Calculated properties

When a Zn atom (bonded to 4 O; 2.85 Å from the defect) at an O vacancy holding two H (charge +2; as one H on metal and a hydroxyl; the missing O was bonded to 3 In and 1 Zn; nearest metals Zn at 1.8 Å, In at 2.2 Å, In at 2.3 Å, In at 2.8 Å and In at 3.0 Å) in amorphous InZnO_x (In/Zn = 1/1) is calculated with DFT (r2SCAN) (remark: not checked against measurements; a learned potential made the glass; without the cell's charged background, about 0.2 eV higher per unit of positive charge; with the core hole its sign may differ), the initial-state Zn 1s binding-energy shift (relative to its element's mean in the defect-free film) is 0.05 eV and the initial-state Zn 1s binding-energy shift (relative to the same atom without the defect) is -0.02 eV.